The point defect F_{O} in beta-Ga₂O₃ [C2/m, monoclinic] (Wyckoff letter i, multiplicity 4, bonded to 3 Ga, mean bond length 1.91 Å) was studied in DFT-r2SCAN, where its nearest-neighbour distance d_NN of F (neighbour: Ga), charge +1 equals 1.94 Å and its displacement of F from the lattice site in charge state +1 equals 0.11 Å.